Simulation summary

PBEsol on HSE06 geometries predicts that the titanium-aluminum pair (Ti_Hf–Al_Hf) in ordered Hf0.5Zr0.5O2 (space group Pc, monoclinic) (polar orthorhombic phase, Hf and Zr in alternate (001) planes, charge -2, spin 1/2, about C1 symmetry, nucleus: O with 1 Ti at 1.98 Å and 2 Zr at 2.04 to 2.16 Å, 1.98 Å from the atom with the most spin) has a ¹⁷O hyperfine coupling (Axx + Ayy + Azz)/3 of 3.55 MHz, a ¹⁷O anisotropic hfi parameter (A∥ − a)/2 of -0.59 MHz, an e²qQ/h for ¹⁷O of 1.29 MHz and an integrated spin magnetization in the atom's Voronoi volume of 0.000 electrons.
HSE gives F on O's site next to La on Hf's site in HfO2 (space group Pca21) (charge +1, spin 1/2, on the O site with 3 Hf at a mean 2.10 Å, about C1 symmetry) (remark: a lower, rearranged state exists; the electron may be partly the host's own) an integrated spin density summed over all F sites of 0.00 electrons, an integrated spin density summed over all Hf sites of -0.02 electrons, an integrated spin density summed over all La sites of 0.03 electrons and an integrated spin density summed over all O sites of 0.99 electrons.
r²SCAN predicts that an O atom (bonded to 3 In and 1 Ga; 3.74 Å from the defect) at an O vacancy (charge +2; the missing O was bonded to 1 In and 2 Ga; nearest metals Ga at 2.6 Å, In at 2.7 Å, In at 2.9 Å, Ga at 2.9 Å and Ga at 3.5 Å) in a-InGaO (In:Ga = 2:1) (remark: not checked against measurements; a learned potential made the glass; includes a lasting rearrangement of the glass; without the cell's charged background, about 0.2 eV higher per unit of positive charge; with the core hole its sign may differ) has an initial-state contribution to the O 1s binding energy shift from the average over O atoms in the defect-free film of 0.46 eV and a ΔEB(O 1s, initial state) with respect to the same site in the defect-free cell of 0.07 eV.
HSE06 (partly with r2SCAN force constants) + T-matrix and Boltzmann transport predicts that Ni on Al's site in wurtzite AlN (space group P63mc) (charge -2, 1 unpaired electron, no free-carrier scattering, 1e20 defects/cm³) (remark: the same calculation in r2SCAN missed its lab check on dopants that give free carriers; leaves out scattering by the defect's spin or reorientation; rough, as an atom is too loosely held to be harmonic) has an average phonon-defect scattering rate at 2 THz due to the mass difference only of 0.18 ns⁻¹, an average phonon-defect scattering rate at 3 THz due to the mass difference only of 1.1 ns⁻¹, an average phonon-defect scattering rate at 4 THz due to the mass difference only of 4.9 ns⁻¹, an average phonon-defect scattering rate at 6 THz due to the mass difference only of 72 ns⁻¹, an average phonon-defect scattering rate at 8 THz due to the mass difference only of 54 ns⁻¹ and an average phonon-defect scattering rate at 12 THz due to the mass difference only of 44 ns⁻¹.
HSE06-D3(BJ) on r2SCAN+rVV10 geometries predicts that a bilayer of GaSe-type GaInS2 (S-In-Ga-S from the bottom) on GaSe-type GaInS2 (S-Ga-In-S from the bottom) in AbbA CbbC stacking (sites lettered from the bottom, anions in capitals) (remark: not checked against measurements; sensitive to the layer spacing, which this method didn't relax) has a ΔE relative to AbbA BaaB stacking of 1.68 meV per unit cell.
PBE0-D3(BJ)/SMD//B3LYP-D4 gives the reaction HF + Zr(OH)3(OSiF3) → SiF4 + Zr(OH)4 in aqueous solution (undissociated molecules at 1 mol/L in pure water, no explicit solvent) (remark: checked against only a few measurements; the continuum hydrates HF too weakly) a change in Gibbs energy on reaction at 25 °C of 15.0 kJ mol⁻¹.
r2SCAN ΔSCF gives Ru on Si's site in zinc-blende SiGe (space group F-43m) (an ordered alloy, charge 0, atom: Si with 4 Ge at 2.40 to 2.41 Å, 3.9 Å from the defect) (remark: such values missed their lab check; metastable, as the same atoms form a lower defect; one k-point can split like atoms by about 0.3 eV; the frozen core may make Si's shifts 10 to 20% too large) a ΔEB(Si 2p) relative to the perfect crystal of -0.09 eV, an initial-state term of ΔEB(Si 2p) (defective minus perfect crystal) of -0.06 eV and a final-state contribution to the Si 2p core-level shift relative to the perfect crystal of -0.03 eV.
optB88-vdW//rev-vdW-DF2 predicts that the reaction CH2* → CH* + H* on Al-terminated Ni2Al3(10-11) (remark: not checked against measurements) has a reaction energy with each species adsorbed separately of -0.60 eV.